* Hf at the (10-12)[1-210] symmetric tilt grain boundary in hcp Ru, one solute atom per 0.69 nm²: GGA-PBEsol (remark: the same calculation in r2SCAN missed its lab check) segregation energy at the most stable site, relative to a substitutional site in bulk Ru (negative = favorable segregation) -0.93 eV